## tetragonal Ti2SrRaO6 (space group No. 107)
r2SCAN+rVV10 results
heat of formation: -3.42 eV/atom

## orthorhombic CoFe14Ge (space group No. 65)
r2SCAN results
heat of formation: -0.05 eV/atom

## cubic spinel In2ZnO4
HSEsol results
heat of formation: -1.65 eV/atom

## trigonal InGeS3 (space group No. 162)
HSE06 results
heat of formation: -0.50 eV/atom

## orthorhombic Gd2CN3Br (space group No. 65)
r2SCAN results
heat of formation: -1.46 eV/atom

## Ba6NpO8 (space group Fm-3m)
r2SCAN results
heat of formation: -2.96 eV/atom

## hexagonal ZnHf2C (space group No. 194)
r2SCAN results
heat of formation: -0.62 eV/atom

## CoAl3O6 (space group R3)
r2SCAN results
heat of formation: -2.79 eV/atom

## Mg5Ag4Bi (space group P4/mmm)
r2SCAN results
heat of formation: -0.17 eV/atom

## monoclinic MgBa2Na6 (space group No. 12)
r2SCAN results
heat of formation: 0.02 eV/atom

## orthorhombic RhW (space group No. 51)
PBEsol results
heat of formation: -0.19 eV/atom

## hexagonal Ir2Si3 (space group No. 194)
r2SCAN results
heat of formation: -0.57 eV/atom